Calculated properties

Within HSE06 on r2SCAN geometries, an O atom (bonded to 3 In and 2 Ga at 2.00 to 2.59 Å) in amorphous In-Ga oxide (In:Ga = 3:1) (defect-free, quenched sample 7) (remark: such values missed their lab check; a learned potential made the glass) is found to have a ¹⁷O quadrupole coupling constant (C_Q) of 2.36 MHz.

Within LAK on r2SCAN geometries, an O atom (bonded to 4 Zn; 2.72 Å from the defect) at interstitial H (charge -1; as a hydroxyl; nearest metals Zn at 2.4 Å, Zn at 2.4 Å, Zn at 2.4 Å, Zn at 2.6 Å and Zn at 2.7 Å) in amorphous In-Zn-O with In:Zn = 1:5 (remark: such values missed their lab check; a learned potential made the glass; metals trap two of the electrons, and in HSE06 such forms are almost never as stable as charge +1; includes a lasting rearrangement of the glass) is found to have a ¹⁷O quadrupole coupling constant (C_Q) of -2.06 MHz.

Within LAK on r2SCAN geometries, an O atom (bonded to 4 In; 2.39 Å from the defect) at an O vacancy with one H 2.3 Å away (charge -1; as H on metal; the missing O was bonded to 1 In and 2 Zn; the metals nearest to the vacant site are Zn at 1.5 Å, Zn at 1.6 Å, In at 1.8 Å, In at 3.0 Å and In at 3.7 Å) in amorphous In-Zn-O with In:Zn = 5:1 (remark: such values missed their lab check; a learned potential made the glass; it may ionize in a larger cell; metals trap two of the electrons, and in HSE06 such forms are almost never as stable as charge +1) is found to have a ¹⁷O quadrupole coupling constant (C_Q) of 2.85 MHz.

Within r²SCAN, an O atom (bonded to 2 Ga and 1 Zn at 1.82 to 1.97 Å) in amorphous Ga-Zn-O with Ga:Zn = 1:1 (quenched structure 8, no defects) (remark: such values missed their lab check; a learned potential made the glass) is found to have a ¹⁷O quadrupole coupling constant (C_Q) of 5.69 MHz and an EFG asymmetry parameter η of 0.57.

Within LAK on r2SCAN geometries, an O atom (bonded to 1 Ga and 2 Zn; 3.33 Å from the defect) at an O vacancy (charge +2; the missing O was bonded to 2 Ga and 1 Zn; nearest metals Zn at 2.8 Å, Ga at 2.9 Å, Ga at 3.0 Å, Zn at 3.0 Å and Ga at 3.3 Å) in amorphous Ga-Zn-O with Ga:Zn = 1:2 (remark: such values missed their lab check; a learned potential made the glass; includes a lasting rearrangement of the glass) is found to have a ¹⁷O quadrupole coupling constant (C_Q) of 3.24 MHz.

Within r²SCAN, an O atom (bonded to 1 In and 2 Ga at 1.82 to 2.15 Å) in amorphous InGaZnO_x (In/Ga/Zn molar ratio 1/2/1) (quenched structure 7, no defects) (remark: such values missed their lab check; a learned potential made the glass) is found to have a ¹⁷O quadrupole coupling constant (C_Q) of 6.37 MHz and an EFG asymmetry parameter η of 0.41.

Within HSE06 on r2SCAN geometries, an O atom (bonded to 2 In and 1 Zn; 3.47 Å from the defect) at an O vacancy holding one H (charge -1; as H on metal; the missing O was bonded to 3 In; nearest metals In at 2.1 Å, In at 2.6 Å, In at 2.6 Å, Ga at 2.6 Å and Ga at 3.1 Å) in amorphous InGaZnO_x (In/Ga/Zn molar ratio 2/1/3) (remark: such values missed their lab check; a learned potential made the glass; the structure isn't a minimum in HSE06; it may ionize in a larger cell; metals trap two of the electrons, and in HSE06 such forms are almost never as stable as charge +1) is found to have a ¹⁷O quadrupole coupling constant (C_Q) of 5.56 MHz.

Within HSE06 on r2SCAN geometries, an O atom (bonded to 1 In and 2 Ga; 3.07 Å from the defect) at an O vacancy (charge +2; the missing O was bonded to 3 In and 1 Ga; nearest metals In at 2.0 Å, In at 2.1 Å, Ga at 2.3 Å, In at 2.5 Å and Ga at 3.3 Å) in amorphous In-Ga-O with In:Ga = 1:1 (remark: such values missed their lab check; a learned potential made the glass; the sign means little, as η is near 1) is found to have a ¹⁷O quadrupole coupling constant (C_Q) of 3.96 MHz.